First-principles data

- cubic Y2O3 (Ia-3), Al on Y's site next to a vacancy of O, charge -1, spin 1/2, on the Y site with 6 O at a mean 2.28 Å, about C1 symmetry, nucleus: O with 4 Y at 2.24 to 2.34 Å, 6.18 Å from the atom with the most spin: r²SCAN on HSE06 geometries quadrupole coupling eQVzz/h of ¹⁷O -0.70 MHz, net spin on the atom (in its Voronoi cell) 0.010 electrons
- alpha-Al2O3, Cr at the Al position (CrAl), charge +1, spin 1, about C1 symmetry, nucleus: Al with 6 O at 1.83 to 2.02 Å, 2.83 Å from the atom with the most spin: r²SCAN on HSE06 geometries net spin on the atom (in its Voronoi cell) 0.001 electrons
- monoclinic ZrO2 (P21/c), Ir on Zr's site, net spin 4 μB at charge +3 and 3 μB at charge +2: DD-r²SCAN (remark: the spin is unsure) mass-weighted displacement ΔQ between the charge states (+3/+2) 2.55 amu^½ Å, largest displacement of an atom between the charge states (+3/+2) 0.14 Å
- wurtzite GaN (P63mc), Be on Ga's site next to Fe on Ga's site, charge -1, spin 5/2, about C1 symmetry: PBEsol on HSE06 geometries net spin on all the Be atoms 0.02 electrons, net spin on all the Fe atoms 3.83 electrons, net spin on all the Ga atoms 0.17 electrons, net spin on all the N atoms 0.98 electrons
- Si, interstitial Co (Co_i), charge 0, spin 1/2, about D3d symmetry, nucleus: Si with 4 Si at 2.35 to 2.36 Å, 7.05 Å from the atom with the most spin, mean of 12 alike: r²SCAN on HSE06 geometries (remark: not HSE06's ground state) net spin on the atom (in its Voronoi cell) 0.000 electrons
- cubic In2O3, P at the O position (PO), charge +2, spin 1/2, about C1 symmetry, nucleus: O with 1 P at 1.61 Å and 2 In at 2.25 to 2.26 Å, 1.61 Å from the atom with the most spin: PBEsol on HSE06 geometries (remark: this charge is never the stable one) isotropic ¹⁷O hyperfine coupling a -5.66 MHz, axial ¹⁷O hyperfine coupling b (A∥ = a + 2b) -17.3 MHz, quadrupole coupling eQVzz/h of ¹⁷O 5.86 MHz, net spin on the atom (in its Voronoi cell) 0.103 electrons
- exchange reaction Co(CH2CHCH2)(CO)3(g) + TiCl4(g) → CoCl(CO)3(g) + Ti(CH2CHCH2)Cl3(g): PW6B95-D3(BJ)//ωB97X-D3(BJ) (remark: not checked against measurements) transition-state enthalpy at 298 K (relative to the separated reactants, triplet path, step 2 of 2) 29.4 kJ/mol
- bare (110) face of GaP, reaction PH2C(CH3)3(g) → PHC(CH3)3* + H* (dissociative adsorption; PHC(CH3)3 goes to the Ga atom and H to the P atom) at two bonded surface atoms (bare Ga and bare P), 1.25 nm² surface cell: r²SCAN+rVV10 change in the cell's outward dipole (at the transition state, from the surface before the step) 0.41 e Å, change in the cell's outward dipole (with the products adsorbed, from the surface before the step) 0.18 e Å
- monoclinic HfO2 (#14), Ba-Ta pair (BaHf–TaHf), spin-polarized, total moment 0 μB at charge state +1 and 1 μB at charge state 0: HSE06 (remark: one charge is never the lowest (negative U); from an extrapolated curve; such barriers missed their lab check, and real ones can be far lower) classical capture barrier from the configuration-coordinate curves (electron capture at charge +1) 0.01 eV, Marcus capture barrier (electron capture at charge +1) 0.08 eV
- (101) face of α-cristobalite (SiO2) bearing 4.9 single silanols (≡Si–OH) per square nanometre, reaction O-InMe2* + H2O2 → O-InMe(OMe)* + H2O (oxidant's insertion; following O-H* + InMe3 → O-InMe2* + CH4; the grafted In is bonded to one O and one OH of the surface), 1.63 nm² surface cell: HSE06-D3(BJ)//r²SCAN+rVV10 calculated gap of the thin slab with its surface states (before the step) 5.89 eV, highest occupied level of the slab (before the step, relative to vacuum) -7.14 eV, lowest unoccupied level of the slab (before the step, relative to vacuum) -1.25 eV
- 4H-SiC, B at the Si position neighboring vanadium at the Si position, 4H polytype, charge 0, on the Si site with 4 C at 1.89 to 1.90 Å and the Si site with 4 C at 1.88 to 1.89 Å, atom: C with 1 B at 1.82 Å, 1 V at 1.90 Å and 2 Si at 1.90 Å, 1.8 Å from the defect: HSE06 ΔSCF on r²SCAN geometries (remark: such values missed their lab check) core-level C 1s binding-energy shift (relative to the same site in the perfect crystal) -0.09 eV, core-level C 1s binding-energy shift (relative to the mean over C's sites in the perfect crystal) -0.11 eV
- Hf (#194), (10-11) cleavage: r2SCAN (remark: this method missed its lab check; r2SCAN probably overstates the clean faces' magnetism; leaves out plastic flow and lattice trapping) Griffith mode-I fracture toughness (lowest over the crack front's directions) 0.82 MPa m^0.5, Griffith mode-I fracture toughness (highest over the crack front's directions) 0.83 MPa m^0.5
- (CH3)2NNH2(ad) → CH3N(CH2)NH2(ad) + H(ad) on Cp/Ir(111) (Cp precoverage 1.9 × 10¹⁴ cm⁻²), 1.61 nm² surface supercell: harmonic transition-state theory on rev-vdW-DF2 (remark: this method missed its lab check on clean surfaces' barriers; the layer has a lower arrangement that the search missed; may be too fast, as any rise to the separated fragments isn't counted) log10 of the forward rate constant in s⁻¹ (200 °C) 5.9, log10 of the forward rate constant in s⁻¹ (300 °C) 7.1, log10 of the forward rate constant in s⁻¹ (400 °C) 7.9
- F⁻ attack on a Si(OSiH3)(OH)2-OSiH3 cluster representing SiO2 with Si–O bond rupture in aqueous medium, associative pathway, 6 additional explicit waters, etchant concentration 1 mol/L: ωB97M-V/SMD//B3LYP-D4 (remark: this method missed its lab check) electronic energy of the reactant complex relative to the separated reactants -62.8 kJ/mol, electronic energy of the first transition state relative to the separated reactants (Si-F forms) -46.7 kJ/mol, electronic energy of the intermediate relative to the separated reactants (adduct) -66.9 kJ/mol, electronic energy of the second transition state relative to the separated reactants (Si-O breaks) -15.8 kJ/mol, electronic energy of the product complex relative to the separated reactants -45.1 kJ/mol
- β-Si3N4(0001) surface with 6.0 NH2 and 6.0 NH groups per nm², etch step (*N)2(*NH)Si(NH2) + HCl(g) + H2O(g) → (*N)2(*NH)SiCl + H2O(g) + NH3(g) (HCl replacing NH2, with H2O as the proton's relay), surface unit cell of 1.50 nm²: r²SCAN+rVV10 (remark: this method missed its lab check on barriers; a higher saddle may lie on the way; the saddle covers only a later part of the step; the saddle covers only part of the step) reverse barrier (from the adsorbed products) 1.53 eV
- a-InGaZnO4 (cooling rate 3 K/ps), Ga atom (bonded to 4 O; 3.21 Å from the defect) at an O vacancy holding one H (charge +1; as H on metal; the missing O was bonded to 2 In and 2 Zn; nearest metals Zn at 1.9 Å, In at 2.0 Å, Zn at 2.3 Å, In at 2.4 Å and Ga at 3.4 Å): HSE06 on r²SCAN geometries (remark: such values missed their lab check; a learned potential made the glass) quadrupole coupling C_Q of ⁷¹Ga -13.6 MHz
- ZrO2:Ce (Pca2₁, Ce on 12.5% of cation sites), film orientation (001), biaxial strain +2%, one Zr28Ce4O64 SQS, switching path: uniform, polar ↔ spacer layer swap: r²SCAN+rVV10 (remark: not checked against measurements; the path passes a structure below both polar states) switching barrier 16.1 meV per formula unit
- splitting of surface-bound SiF3N(CH3)2 into surface-bound N(CH3)2 and SiF3 on the Si-terminated (210) face of HfSi (b shortest, a longest): r²SCAN+rVV10//rev-vdW-DF2 (remark: the same calculation in rev-vdW-DF2 missed its lab check; DFT didn't follow the whole path) activation barrier from the adsorbed reactant 0.54 eV, energy of the transition state relative to the gas-phase reactant -0.51 eV
- B-doped rock-salt MgO with 2 Mg vacancies (4 B for Mg in 16 formula units), minimum-energy configuration among those sampled, fully optimized, Cm symmetry, a ≤ b ≤ c in pseudocubic notation: LDA (remark: not checked against measurements; the rock-salt cell is partly reconstructed; includes local shifts around the defects) mean polar displacement of Mg along a 0.084 Å, mean polar displacement of Mg along b 0.124 Å, mean polar displacement of Mg along c 0.212 Å, ionic polarization from formal charges 65.9 μC/cm²
- the reaction RuCl4* → RuCl3* + Cl* on Ru(0001) precovered with 7.9 CO per nm², 1.02 nm² cell: harmonic transition-state theory on r²SCAN+rVV10//rev-vdW-DF2 (remark: the same calculation in rev-vdW-DF2 missed its lab check on clean surfaces' barriers; may be too fast, as any rise to the separated fragments isn't counted; may be bound too weakly, as this method favours another spin) log10 of the forward rate constant in s⁻¹ (200 °C) 8.6, log10 of the forward rate constant in s⁻¹ (300 °C) 9.4, log10 of the forward rate constant in s⁻¹ (400 °C) 10.0, log10 of the reaction probability per collision from the gas (300 °C, if the layer doesn't block it) 0.0
- layer of F atoms adsorbed on the (110) surface of IrAl terminated by Al and Ir, F coverage of 5.9 atoms/nm²: BEEF-vdW on rescaled rev-vdW-DF2 geometries (remark: the same calculation in rev-vdW-DF2 missed its lab check on pure metals) mean adsorption energy per F atom (F taken from gaseous HF minus ½ H2, negative if exothermic) -0.83 eV
- β-ZrF4(-111) slab, reaction Zr* + 4 F* + 2 H2(g) → Zr vacancy + ZrH2F2(g) + 2 HF(g) at a top Zr atom (originally bonded to 6 F), surface unit cell of 1.80 nm²: HSE06-D3(BJ)//r²SCAN+rVV10 (remark: r2SCAN+rVV10 missed its lab check on which materials etch) overall reaction energy per atom removed 6.67 eV
- indium gallium oxide (amorphous, 1 In per 1 Ga), Ga atom (bonded to 5 O; 3.43 Å from the defect) at an O vacancy holding one H (charge +1; as H on metal; the missing O was bonded to 2 In and 2 Ga; nearest metals Ga at 2.1 Å, In at 2.2 Å, Ga at 2.4 Å, In at 2.9 Å and In at 3.4 Å): r2SCAN (remark: not checked against measurements; a learned potential made the glass; the structure isn't a minimum in HSE06; without the cell's charged background, about 0.2 eV higher per unit of positive charge; with the core hole its sign may differ) initial-state Ga 1s binding-energy shift (relative to its element's mean in the defect-free film) 0.35 eV, initial-state Ga 1s binding-energy shift (relative to the same atom without the defect) 0.10 eV
- bare wurtzite ZnO(10-10), ordered monolayer of the phosphonic acid C6H7O3P (R-PO(OH)2 → RPO3H* + H*, R = phenyl, H* on a surface anion), 3.98 molecules per nm², 2 per cell: rev-vdW-DF2 (remark: this kind of calculation missed its lab check; such tilts were far too large; protons moved, so the layer isn't quite the equation's product) mean tilt of the tails from the surface normal 20 degrees